First-principles data

* TiMoCSi [R3m], +2.4% shear strain between [11-20] and [1-100]: r2SCAN meta-GGA density of states within about 0.2 eV of the Fermi level 0.730 states/eV per atom, mean Fermi velocity 3.532 10⁵ m/s, energy relative to the unstrained cell 1.467 meV/atom, shear stress 1.542 GPa